First-principles data

HSE06 on r²SCAN geometries run on amorphous oxide of In and Ga in the atomic ratio 1:5, In atom (neighbours O at 2.04, 2.06, 2.10, 2.18 and 2.30 Å; nearest metal Ga at 3.25 Å; 5.19 Å from the defect) at an O vacancy (charge +1; the missing O was bonded to 1 In and 2 Ga; nearest metals Ga at 1.5 Å, Ga at 2.0 Å, In at 2.5 Å, Ga at 3.3 Å and Ga at 3.6 Å) (remark: not checked against measurements; a learned potential made the glass; this method's Ga and In couplings were 30 to 70% too small in two measured radicals; the isotropic part lacks core polarization; this form is never the stable one in HSE06) finished: isotropic hyperfine constant A_iso of ¹¹⁵In = 134 MHz, A_min(¹¹⁵In) (hyperfine principal value of smallest magnitude) = 131 MHz, ¹¹⁵In hyperfine interaction along the principal axis of second-strongest coupling = 131 MHz, largest-magnitude eigenvalue of the In-115 hyperfine matrix = 140 MHz
ωB97M-V/SMD//B3LYP-D4 run on SiO2 model cluster Si(OSiH3)F2-OSiH3 at the first transition state of its silicon–oxygen bond cleavage by HF in aqueous medium, 1 further explicit water, etchant at 1 mol/L, associative path; at this point: Si-F forms and H transfer finished: Si-O Wiberg bond order (bond to the leaving group) = 0.73, intrinsic atomic orbital partial charge on the central silicon atom = 2.01 e, leaving O atom charge (IAO) = -1.02 e, Wiberg bond index of the forming Si–F bond = 0.26